r²SCAN run on Ga2In5P7 (Imm2) finished: electron effective mass m* = 0.09 m_0